Computed values

rhombohedral BaP₂HfO₆ (No. 148)
functional: LC-ωPBE
computed direct band gap: 9.117 eV